Computed values

DD-r2SCAN run on AlN, silicon–calcium complex (Si_Al–Ca_Al), lowest-energy structure taken separately for each charge (remark: the spin is unsure; the pair may not be bound; not checked against measurements) finished: relaxation volume at charge +2, Fermi level at the top of the valence band = 9.1 Å³, relaxation volume in charge state +2 with the Fermi level at the conduction band minimum = 23.2 Å³, slope of defect formation energy vs. (001) biaxial tensile strain, charge state +2, Fermi level at VBM = -16 meV/%, dE_f/dε for uniaxial stress ∥ [100] (ε > 0 in tension, q = +2, EF = E_VBM, min. over orientations) = -30 meV/%, upper limit over orientations of the formation energy vs. tensile strain slope, uniaxial stress along [100], charge +2, Fermi energy at the valence band edge = 8 meV/%
hybrid DFT (HSE06) run on diamond cubic Si (Fd-3m), Se on Si's site next to interstitial O, in its lowest form at each charge finished: relaxation volume at charge +2, Fermi level at the top of the valence band = 16.9 Å³, relaxation volume in charge state +2 with the Fermi level at the conduction band minimum = 11.2 Å³, minimum dE_f/dε over defect orientations for biaxial tensile strain in the (001) plane, q = +2, EF at the VBM = -132 meV/%, upper bound over defect orientations of the formation energy change per unit tensile biaxial strain in the (001) plane, charge +2, Fermi level at VBM = -125 meV/%, dE_f/dε for uniaxial stress ∥ [110] (ε > 0 in tension, q = +2, EF = E_VBM, min. over orientations) = -114 meV/%, upper limit over orientations of the formation energy vs. tensile strain slope, uniaxial stress along [110], charge +2, Fermi energy at the valence band edge = -10 meV/%
DFT (PBEsol) run on MgO, interstitial nickel, minimum-energy geometry along the jump path (remark: a rival form or path lies close; not checked against measurements) finished: relaxation volume at charge +2, Fermi level at the top of the valence band = 23.7 Å³, relaxation volume in charge state +2 with the Fermi level at the conduction band minimum = 43.3 Å³
DFT (r2SCAN) run on cubic NiSi2 (Fm-3m, cubic), fluorine hopping between interstitial positions, at the top of the highest barrier on the 3D diffusion pathway, 2 Si and 1 Ni neighboring F (remark: rough, from a coarse k-mesh) finished: trace of the relaxation volume tensor = 13.1 Å³
DFT (r2SCAN) run on Ti3SiC2 (P63/mmc), H trapped at a vacancy of Si, H next to 3 Ti (remark: rough, from a coarse k-mesh) finished: trace of the relaxation volume tensor = 0.6 Å³
DFT (r2SCAN) run on tetragonal IrO2 (P42/mnm, tetragonal), carbon hopping between interstitial positions, at rest C takes a site of O and pushes that atom out, at the highest saddle for diffusion along [001], C next to 2 O (remark: rough, from a coarse k-mesh) finished: trace of the relaxation volume tensor = 11.1 Å³
hybrid DFT (HSE06) run on zinc-blende GaAs (F-43m), Te on As's site next to interstitial H, in its lowest form at each charge (remark: the pair may not be bound) finished: relaxation volume at charge +2, Fermi level at the top of the valence band = 27.7 Å³, relaxation volume in charge state +2 with the Fermi level at the conduction band minimum = 65.5 Å³, minimum dE_f/dε over defect orientations for biaxial tensile strain in the (001) plane, q = +2, EF at the VBM = -148 meV/%, upper bound over defect orientations of the formation energy change per unit tensile biaxial strain in the (001) plane, charge +2, Fermi level at VBM = -132 meV/%, dE_f/dε for uniaxial stress ∥ [110] (ε > 0 in tension, q = +2, EF = E_VBM, min. over orientations) = -87 meV/%, upper limit over orientations of the formation energy vs. tensile strain slope, uniaxial stress along [110], charge +2, Fermi energy at the valence band edge = -59 meV/%
hybrid DFT (HSE06) run on cubic Sc2O3, interstitial manganese, minimum-energy geometry along the jump path (remark: a rival form or path lies close; not checked against measurements) finished: relaxation volume at charge +3, Fermi level at the top of the valence band = 10.0 Å³, relaxation volume in charge state +3 with the Fermi level at the conduction band minimum = 13.9 Å³
DD-r2SCAN run on 3C-SiC (F-43m), vacancy of Si next to interstitial H, in its lowest form at each charge (remark: the spin is unsure; not checked against measurements) finished: relaxation volume in charge state 0 = 4.0 Å³, minimum dE_f/dε over defect orientations for biaxial tensile strain in the (001) plane, charge state 0 = -92 meV/%, maximum dE_f/dε over defect orientations for biaxial tensile strain in the (001) plane, charge state 0 = -72 meV/%, rate of change of the formation energy with uniaxial-stress tensile strain along [110], q = 0, lowest value over orientations = -49 meV/%, strain derivative of the defect formation energy for uniaxial stress along [110] (tensile strain positive), charge state 0, maximum over defect orientations = -31 meV/%
DFT (r2SCAN) run on GaP, interstitial germanium, minimum-energy geometry along the jump path (remark: a rival form or path lies close; not checked against measurements) finished: relaxation volume at charge +2, Fermi level at the top of the valence band = 25.3 Å³, relaxation volume in charge state +2 with the Fermi level at the conduction band minimum = 19.2 Å³
hybrid DFT (HSE06) run on alpha-CaF2, fluorine–vacancy complex (F_i–V_Ca), lowest-energy structure taken separately for each charge (remark: not checked against measurements) finished: relaxation volume in charge state 0 = 12.9 Å³
DFT (r2SCAN) run on zinc-blende GaSb (F-43m), vanadium (V, which isn't a vacancy) on Ga's site, in its lowest form at each charge (remark: not checked against measurements) finished: relaxation volume in charge state 0 = 2.7 Å³, slope of the defect formation energy versus biaxial strain in the (001) plane (tensile positive) for charge state 0 = -10 meV/%, strain coefficient of the formation energy for uniaxial stress along [110], tension positive, charge state q = 0 = -5 meV/%